Computed values

Formula, Symmetry, Functional, Density of states within about 0.2 eV of the Fermi level [states/eV per atom], Mean Fermi velocity [10⁵ m/s]
PbSiCSn, No. 160, DFT-LDA, 0.313, 9.132